First-principles data

At the DFT-r2SCAN level, monoclinic WO3 [P21/c, no. 14] shows a vibrational free energy at 50 K of 75 meV atom⁻¹, a vibrational free energy at 100 K of 74 meV atom⁻¹, a vibrational free energy at 200 K of 65 meV atom⁻¹, a vibrational free energy at 298 K of 49 meV atom⁻¹, a vibrational free energy at 600 K of -34 meV atom⁻¹ and a vibrational free energy at 1000 K of -198 meV atom⁻¹.
According to DFT-r2SCAN, monoclinic LaCuSe2 [P21/c, no. 14] has a vibrational free energy at 50 K of 22 meV atom⁻¹, a vibrational free energy at 100 K of 16 meV atom⁻¹, a vibrational free energy at 200 K of -9 meV atom⁻¹, a vibrational free energy at 298 K of -46 meV atom⁻¹, a vibrational free energy at 600 K of -202 meV atom⁻¹ and a vibrational free energy at 1000 K of -470 meV atom⁻¹.
At the r²SCAN+rVV10 level, orthorhombic EuIBr [Pnma, no. 62] shows a vibrational free energy at 50 K of 14 meV atom⁻¹, a vibrational free energy at 100 K of 5 meV atom⁻¹, a vibrational free energy at 200 K of -28 meV atom⁻¹, a vibrational free energy at 298 K of -73 meV atom⁻¹, a vibrational free energy at 600 K of -257 meV atom⁻¹ and a vibrational free energy at 1000 K of -561 meV atom⁻¹.
At the r²SCAN+rVV10 level, GeP3 [R-3m] shows a vibrational free energy at 50 K of 46 meV atom⁻¹, a vibrational free energy at 100 K of 44 meV atom⁻¹, a vibrational free energy at 200 K of 31 meV atom⁻¹, a vibrational free energy at 298 K of 9 meV atom⁻¹, a vibrational free energy at 600 K of -98 meV atom⁻¹ and a vibrational free energy at 1000 K of -299 meV atom⁻¹.
At the r²SCAN+U level, VO2 [C2/m] shows a vibrational free energy at 50 K of 76 meV atom⁻¹, a vibrational free energy at 100 K of 76 meV atom⁻¹, a vibrational free energy at 200 K of 70 meV atom⁻¹, a vibrational free energy at 298 K of 57 meV atom⁻¹, a vibrational free energy at 600 K of -15 meV atom⁻¹ and a vibrational free energy at 1000 K of -166 meV atom⁻¹.
According to r²SCAN+U+rVV10, orthorhombic Cs3Ti2Br9 [Cmc21, no. 36] has a vibrational free energy at 50 K of 17 meV atom⁻¹, a vibrational free energy at 100 K of 8 meV atom⁻¹, a vibrational free energy at 200 K of -24 meV atom⁻¹, a vibrational free energy at 298 K of -68 meV atom⁻¹, a vibrational free energy at 600 K of -247 meV atom⁻¹ and a vibrational free energy at 1000 K of -545 meV atom⁻¹.
At the r²SCAN+U level, orthorhombic CaFe2O4 [Pnma, no. 62] shows a vibrational free energy at 50 K of 64 meV atom⁻¹, a vibrational free energy at 100 K of 63 meV atom⁻¹, a vibrational free energy at 200 K of 56 meV atom⁻¹, a vibrational free energy at 298 K of 41 meV atom⁻¹, a vibrational free energy at 600 K of -40 meV atom⁻¹ and a vibrational free energy at 1000 K of -204 meV atom⁻¹.
At the r²SCAN+rVV10 level, monoclinic SnPO3F [P21/c, no. 14] shows a vibrational free energy at 50 K of 81 meV atom⁻¹, a vibrational free energy at 100 K of 78 meV atom⁻¹, a vibrational free energy at 200 K of 66 meV atom⁻¹, a vibrational free energy at 298 K of 47 meV atom⁻¹, a vibrational free energy at 600 K of -44 meV atom⁻¹ and a vibrational free energy at 1000 K of -217 meV atom⁻¹.
According to DFT-r2SCAN, rhombohedral La3O3S [R-3, no. 148] has a vibrational free energy at 50 K of 43 meV atom⁻¹, a vibrational free energy at 100 K of 40 meV atom⁻¹, a vibrational free energy at 200 K of 26 meV atom⁻¹, a vibrational free energy at 298 K of 2 meV atom⁻¹, a vibrational free energy at 600 K of -112 meV atom⁻¹ and a vibrational free energy at 1000 K of -322 meV atom⁻¹.
According to r²SCAN+rVV10, monoclinic As2Te5 [C2/m, no. 12] has a vibrational free energy at 50 K of 17 meV atom⁻¹, a vibrational free energy at 100 K of 9 meV atom⁻¹, a vibrational free energy at 200 K of -23 meV atom⁻¹, a vibrational free energy at 298 K of -66 meV atom⁻¹, a vibrational free energy at 600 K of -243 meV atom⁻¹ and a vibrational free energy at 1000 K of -537 meV atom⁻¹.
According to DFT-r2SCAN, rhombohedral CaPtF6 [R-3, no. 148] has a vibrational free energy at 50 K of 53 meV atom⁻¹, a vibrational free energy at 100 K of 50 meV atom⁻¹, a vibrational free energy at 200 K of 36 meV atom⁻¹, a vibrational free energy at 298 K of 13 meV atom⁻¹, a vibrational free energy at 600 K of -94 meV atom⁻¹ and a vibrational free energy at 1000 K of -294 meV atom⁻¹.
According to DFT-r2SCAN, rhombohedral CaZr(SO4)3 [R3c, no. 161] has a vibrational free energy at 50 K of 93 meV atom⁻¹, a vibrational free energy at 100 K of 91 meV atom⁻¹, a vibrational free energy at 200 K of 80 meV atom⁻¹, a vibrational free energy at 298 K of 63 meV atom⁻¹, a vibrational free energy at 600 K of -19 meV atom⁻¹ and a vibrational free energy at 1000 K of -179 meV atom⁻¹.